compound; space group; method; average distance from the Te site to its 2 nearest neighbors [angstrom]
MoTeC2Se2; #10; LDA; 2.070